According to r2SCAN+D3(BJ)-ATM, K2MgSiS4 (I-42m) has an electron band mass of 0.59 m0. At the DFT-LDA level, SrHN (I4mm) shows an electron band mass of 0.30 m0. According to r2SCAN+D3(BJ)-ATM, RbLi2InCl6 (R-3) has an electron band mass of 0.88 m0. According to r2SCAN-L, NaSrRhF6 (P312) (remark: doubtful) has an electron band mass of 5.10 m0. According to r2SCAN meta-GGA, CdMg6S7 (R3m) has an electron band mass of 0.32 m0. At the EV93 level, Sr2MgBi2 (Cmc2_1) shows an electron band mass of 0.08 m0. At the r2SCAN+D3(BJ) level, Bi3AlS6 (R3m) (remark: doubtful) shows an electron band mass of 0.34 m0. According to r2SCAN meta-GGA, CuSiAsS (R3m) has an electron band mass of 0.25 m0.